a free-standing (110) film of 8 cation layers cut from monoclinic (P21/c) HfO2, with 1 H2O taken up on each face per 38 Å² cell
functional: r²SCAN+rVV10
remark: not checked against measurements; sensitive to the arrangement of H; the k-mesh can miss a band edge
VBM depth below the mean vacuum level of the two faces: 6.81 eV
Eea averaged over the two sides: 2.23 eV
calculated energy gap (counting any surface states): 4.59 eV